First-principles data

* interstitial O near the Si(110)/SiO2 interface, 7.9 Å into the Si from interface 1, bonded to 2 Si at charge 0: HSE06 hybrid DFT (remark: one site in one model; shallow levels aren't counted) stable charge state throughout the Si band gap 0.00 e
* interstitial H near the interface of HfO2 on Si(001), 2.2 Å into the amorphous HfO2 from interface 1, the upper (001) face of Si against HfO2, bonded to 1 O at charge +1, bonded to 1 Hf + 1 Si at charge -1: TASK (remark: one site in one model; shallow levels aren't counted) stable charge state throughout the Si band gap 1 e
* an N dangling bond (backed by two Si) with O in place of the N near the interface of Si3N4 on Si(001), 0.6 Å into the amorphous Si3N4 from interface 2: r2SCAN meta-GGA (remark: one site in one model; shallow levels aren't counted) stable charge state throughout the Si band gap 0.00 e
* a Si dangling bond (backed by three Si) with N in place of the Si near the interface of Al2O3 on Si(001), 0.6 Å into the Si from interface 2, the lower (001) face of Si against Al2O3: r2SCAN meta-GGA (remark: one site in one model; shallow levels aren't counted) stable charge state throughout the Si band gap 0.00 e
* Si dangling bond (backed by two Si and one O) with P in place of the Si near the interface of HfO2/SiO2 on Si(001), 0.6 Å deep in Si, interface 1, top SiO2/Si(001) interface: HISS (remark: one site in one model; shallow levels aren't counted) stable charge state throughout the Si band gap 0.00 e
* V_O defect in the interface region of Si4O5N2 on Si(001), in the amorphous Si4O5N2, 0.3 Å away from interface 1: r2SCAN meta-GGA (remark: one site in one model; shallow levels aren't counted) stable charge state throughout the Si band gap 0.00 e
* V_O defect in the interface region of Si2N2O on Si(001), at a depth of 2.8 Å in amorphous Si2N2O from interface 2, 2-fold coordinated by Si: r2SCAN meta-GGA (remark: one site in one model; shallow levels aren't counted) stable charge state throughout the Si band gap 0.00 e